Simulation summary

Mo [Im-3m], W_Mo-C_i pair, 108-site cell, d_pair = 1.96 Å, 4 host neighbors in common, CN(C–Mo) = 5 | r²SCAN (remark: not checked against measurements) | binding energy (positive for attraction): -0.067 eV